{"compound": "amorphous SiO2 with 4.1 OH per nm²", "system": "reaction O-H* + O-SnMe(NMe2)2* → (O)2SnMe(NMe2)* + HNMe2 (later ligand exchange; following O-H* + SnMe(NMe2)3 → O-SnMe(NMe2)2* + HNMe2; the grafted Sn is bonded to one O of the surface), 1.45 nm² cell", "method": "r2SCAN+rVV10", "remark": "not checked against measurements; one patch of a glass that a learned potential made", "ΔE_rxn (to separated products) [eV]": 0.61, "reaction energy to the separated products, at the best site found [eV]": 0.41, "reaction energy excluding product desorption [eV]": -0.48, "energy change on desorption of the product molecule (adsorbed → gas) [eV]": 1.08}
{"compound": "monoclinic HfO2", "space_group": "P2_1/c, no. 14", "system": "W(Hf)–V(Hf), charge -1, spin 1/2, about C1 symmetry, nucleus: O with 3 Hf at 2.05 to 2.15 Å, 2.57 Å from the atom with the most spin", "method": "PBEsol on HSE06 geometries", "remark": "this charge is never the stable one", "isotropic hyperfine parameter a for ¹⁷O [MHz]": -9.57, "uniaxial hyperfine constant b of the oxygen-17 nucleus (A∥ = a + 2b) [MHz]": -18.2, "nuclear quadrupole coupling constant of ¹⁷O [MHz]": -1.56, "N↑ − N↓ in the atom's Voronoi cell [electrons]": 0.115}
{"compound": "Ir(cod)Cp adsorbed on Ir(211) precovered with 7.7 O per nm²", "system": "1.82 nm² cell, cod: 1,5-cyclooctadiene", "method": "RPBE//rev-vdW-DF2", "remark": "the same calculation in rev-vdW-DF2 missed its lab check on clean surfaces; it binds differently on the clean surface", "ΔΔE_ads vs. clean surface (positive = weaker binding) [eV]": 1.16}
{"compound": "O/Ru(0001) at θ = 1/4 ML, hcp hollow sites, (2×2)", "system": "band of the C-H stretch of CH3 bonded to N (the higher in wavenumber of 2 such; one mode per cell) at the reacting site after the step SiMe3(NMe2) → SiMe3* + NMe2*, supercell cross-section 1.0 nm²", "method": "r2SCAN+rVV10", "remark": "the product may have lower forms", "d_avg of the bonds involved in the stretching mode [angstrom]": 1.099, "longitudinal Cartesian force constant between the bonded atoms [eV/Å²]": 28.4}
{"compound": "cleavage of Si(C(CH3)3)(OH)2-OSiH3 at its Si-O bond by HF in water, as a cluster model for a low-k film or a silane monolayer", "system": "3 added explicit waters, c(etchant) = 1 mol/L, along the associative path", "method": "PBE0-D3(BJ)/SMD//B3LYP-D4", "remark": "this method missed its lab check; in ωB97M-V/SMD it lies below a neighboring minimum, so is no barrier from that side", "Gibbs free energy change from the isolated reactants to the second transition state (hydrogen transfer) at 25 °C [kJ/mol]": 66.7, "free energy at 25 °C of the third activated complex (cleavage of the Si-O bond) with the separated reactants taken as zero [kJ/mol]": 64.4}
{"compound": "cubic SiC", "space_group": "F-43m, no. 216", "system": "biaxial tension, ε_xx = ε_yy, σ_zz = 0, z ⊥ (110)", "method": "r²SCAN", "mean in-plane true stress σ_∥ (biaxial ε = 0.8%) [GPa]": 4.59, "mean in-plane true stress σ_∥ (biaxial ε = 2%) [GPa]": 11.0, "mean in-plane true stress σ_∥ (biaxial ε = 4%) [GPa]": 20.4, "mean in-plane true stress σ_∥ (biaxial ε = 6%) [GPa]": 28.2, "mean in-plane true stress σ_∥ (biaxial ε = 8%) [GPa]": 34.5, "mean in-plane true stress σ_∥ (biaxial ε = 10%) [GPa]": 39.4}
{"compound": "α-Al2O3(1-102) after hydroxylation, with 4.1 OH/nm² in terminal and 4.1 OH/nm² in bridging positions", "system": "surface Al atom (bonded to 6 O; 1.6 Å below the adsorbate-free surface's top heavy atom) beside reacted H2S (split into SH (on Al) and H (on O)), θ = 0.82 nm⁻²", "method": "r2SCAN+rVV10", "remark": "other products may be lower", "distance from Al to its nearest bonded O neighbour [angstrom]": 1.78, "distance from Al to its farthest bonded O neighbor [angstrom]": 2.04}
{"compound": "amorphous LaAlO3", "system": "reaction Al-O + HF → Al-F + H-O of one molecule with one Al-O bond, at one 1.76 Å bond picked for a low transition state, with the attacked Al bonded to 4 O, and the leaving O to 1 Al and 3 La at angles of 84°, 123° and 131° to the bond, before the molecule comes", "method": "r2SCAN+rVV10", "remark": "a learned potential made the glass", "QTAIM charge of the attacked Al center [e]": 2.47, "QTAIM charge of the leaving O atom [e]": -1.55}
{"compound": "β-Ga2O3", "space_group": "C2/m", "system": "Sn on Ga's site next to a vacancy of Ga, charge -1, spin 1/2, on the Ga site with 4 O at a mean 1.84 Å and the Ga site with 4 O at a mean 1.84 Å, about Cs symmetry, nucleus: Ga with 6 O at 1.93 to 2.11 Å, 1.99 Å from the atom with the most spin, mean of 2 alike", "method": "HSE06", "remark": "this charge is never the stable one; the isotropic part lacks core polarization", "⁶⁹Ga A-tensor eigenvalue of least magnitude [MHz]": -82.8, "intermediate-magnitude principal value of the ⁶⁹Ga hyperfine tensor [MHz]": -83.2, "largest-magnitude principal value of the ⁶⁹Ga hyperfine tensor [MHz]": -85.2}
{"compound": "Cl-terminated Si(111) (one Cl per surface Si atom)", "system": "one impact of a neutral 25 eV Ar atom, incident at 0° to the surface normal, trajectory 1.72 Å from Cl (height 2.1 Å above the top) and 1.72 Å from a top-level Si, 0 K slab, depth zero at the host's highest atom and increasing inward", "method": "r2SCAN molecular dynamics", "remark": "one trajectory, not a mean", "slab KE at t = 40.6 fs [eV]": 6.03, "slab KE at t = 49.3 fs [eV]": 7.26, "slab KE at t = 53.8 fs [eV]": 9.23, "slab KE at t = 77.1 fs [eV]": 10.22, "slab KE at t = 120.6 fs [eV]": 5.49, "slab KE at t = 174.6 fs [eV]": 7.23}
{"compound": "Si vacancy near the Si4O5N2/Si(001) interface", "system": "0.6 Å from interface 2 into the Si, bonds to 2 O and 2 Si", "method": "TASK", "remark": "one site in one model; includes a wider rearrangement of the stack; the carrier is trapped on other atoms nearby; its rebonding leaves an atom further out short of a bond; the same calculation in HSE06 missed its lab check", "U_eff (q = +1) [eV]": -0.86}
{"compound": "amorphous InGaZnO4 generated with a cooling rate of 3 K/ps", "system": "O atom (bonded to 1 In, 1 Ga and 1 Zn; 2.98 Å from the defect) at interstitial H (charge -1; as a hydroxyl; nearest metals Zn at 2.5 Å, In at 2.6 Å, In at 2.7 Å, In at 2.7 Å and In at 2.7 Å)", "method": "r²SCAN", "remark": "such values missed their lab check; a learned potential made the glass; metals trap two of the electrons, and in HSE06 such forms are almost never as stable as charge +1; includes a lasting rearrangement of the glass", "nuclear quadrupole coupling constant C_Q of ¹⁷O [MHz]": 5.27, "quadrupolar asymmetry parameter η_Q": 0.79}
{"compound": "cubic GaSb", "system": "Er(Ga) center, neutral charge state, relaxed off-site Er, interstitial-vacancy-like configuration", "method": "PBEsol (partly with r2SCAN force constants) + T-matrix and Boltzmann transport", "remark": "the same calculation in r2SCAN missed its lab check; from a small supercell, whose images affect the defect strongly; the host's gap nearly or wholly closes in this functional", "defect density threshold for 10% suppression of κ_ph at room temperature [cm⁻³]": 1.1e+18, "defect density threshold for 50% suppression of κ_ph at room temperature [cm⁻³]": 2.6e+19}
{"compound": "bare Si0.5Ge0.5(100), with buckled dimers (p(2×2))", "system": "N atom (bonded to 2 C and Hf, and to Si of the surface) of intact adsorbed HfCp(NMe2)3, coverage 0.82 per nm²", "method": "PBEsol ΔSCF on r2SCAN+rVV10 geometries", "remark": "its lab check passed, but had no case like this; one random arrangement of the alloy; partly dissociated, with a bond stretched by over 18%; at best metastable, as a reacted form is lower", "N 1s binding energy (referenced to the vacuum level of the adsorbate-free surface, calibrated to one measured line) [eV]": 404.11}
{"compound": "GaF3(01-12) with a single GaF3 unit added", "system": "reaction Ga* + 3 F* + HNMe2(g) → GaF2(NMe2)(g) + HF(g) at the added Ga atom (originally bonded to 6 F), 2.01 nm^2 surface supercell", "method": "RPBE//r2SCAN+rVV10", "remark": "r2SCAN+rVV10 missed its lab check on which materials etch", "energy change of the overall reaction per etched atom [eV]": 1.27}
{"compound": "Hf on Ta's site in amorphous TaC", "system": "mean over sites", "method": "PBEsol on r2SCAN geometries", "remark": "not checked against measurements; a learned potential made the glass; some hops don't start from their lowest state; sites were chosen for an easy hop of the host's atom", "impurity–vacancy binding energy with a neighboring V_Ta (positive values mean attraction) [eV]": 0.25, "migration energy for exchange with a neighbouring Ta vacancy [eV]": 1.13, "activation energy of the vacancy hop relative to that of Ta itself (difference in barriers minus vacancy binding) [eV]": -0.61}
{"compound": "polar orthorhombic (Pca21) Hf0.5Zr0.5O2 with Ag on 6.25% of the cation sites and compensating vacancies on 4.69% of the O sites", "system": "relaxed lattice parameters and positions (zero stress), one Hf15Zr15Ag2O61 SQS, no configurational averaging", "method": "HSE06", "remark": "not checked against measurements", "calculated bandgap energy (counting any defect levels) [eV]": 4.05}
{"compound": "In-Ga-Zn oxide (amorphous, 2:3:1 metal atomic ratio)", "system": "O atom (bonded to 1 Ga and 3 Zn; 3.07 Å from the defect) at interstitial H (charge -1; as H on metal; nearest metals Zn at 1.7 Å, Zn at 2.0 Å, In at 2.4 Å, In at 2.8 Å and Ga at 3.6 Å)", "method": "r²SCAN", "remark": "such values missed their lab check; a learned potential made the glass; usually not the lowest form at this charge; includes a lasting rearrangement of the glass", "nuclear quadrupole coupling constant C_Q of ¹⁷O [MHz]": -2.01, "quadrupolar asymmetry parameter η_Q": 0.63}
{"compound": "In-Ga-Zn oxide (amorphous, 1:1:4 metal atomic ratio)", "system": "O atom (neighbours Zn at 1.96 Å (which has 4 O), Zn at 2.04 Å (4 O), Zn at 2.05 Å (4 O), In at 2.14 Å (5 O); 2.43 Å from the defect) at an O vacancy (charge +2; the missing O was bonded to 1 In and 3 Zn; nearest metals Zn at 1.8 Å, Zn at 2.0 Å, Zn at 2.2 Å, In at 2.4 Å and Ga at 3.5 Å), smeared by 1 eV, energy axis anchored to the peak position measured for ZnO", "method": "LAK with a full core hole on r2SCAN geometries", "remark": "such values missed their lab check; a learned potential made the glass", "oxygen K-edge photoabsorption onset (defined by σ reaching 0.25 Mb) [eV]": 531.77, "O K-edge XAS intensity-weighted average energy (IWAE, 528–548 eV) [eV]": 538.44, "energy of the 1st of 2 peaks in the oxygen K-edge X-ray absorption spectrum [eV]": 534.8, "O K-edge absorption peak energy (2nd of 2 peaks) [eV]": 542.7}